crystal, space group, method, heat of formation [eV atom⁻¹]
trigonal TiGa2MgO6, P-3m1, DFT-r2SCAN, -2.5